Calculations on CoSeO3·H2O (P21/c) with r2SCAN+U+rVV10 shifted to the HSE06 gap yield a zero-frequency electronic refractive index of 1.82, an optical permittivity ε_opt of 3.30, an index of refraction n for 589 nm light of 1.85, a static electronic birefringence of 0.150, a refractive-index anisotropy at 589 nm of 0.160 and an Abbe number Vd of 37.
Calculations on SrCa2Sn (Cmcm) with r²SCAN yield an average Sr Bader charge of 1.18 e and an average Sn Bader charge of -2.77 e.